DFT results

formula & symmetry & method & formation energy from the elements [eV/atom] \\
\hline
Ge₄Mg₃Na₆Se₁₂ & P2 & r2SCAN & -1.02 \\